Simulation summary

Crystal	Symmetry	Theory	Average of the 4 shortest interatomic distances from the P site [Å]
Li$_2$CuPS$_4$	Pc	r2SCAN	2.057
Ga$_3$Al$_2$N$_2$P$_3$	Cm	r2SCAN	2.325
Sc3InGa2Al4P10	C2	HSE06	2.448
In2Al4N3P3	Cm	r2SCAN	2.381